formula, symmetry, system, theory, surface energy [J/m²]
Sr2Cu2HfS5, C2/m, (31-1) surface, DFT-r2SCAN, 0.45